First-principles data

Calculations on H2 on the Si-terminated IrSi(011) surface (axes b < a < c) with a precoverage of 12.7 F per nm² (1.57 nm² cell) with rev-vdW-DF2 (remark: the surface itself rearranges; the layer rearranges into a lower form than its reference; an adsorbed state may be short-lived; the layer has a lower arrangement that the search missed; the search may have missed a lower arrangement of the layer; may include a further rebuilding of the surface; the layer is metastable) yield a d(H–H) in the adsorbate of 0.75 Å.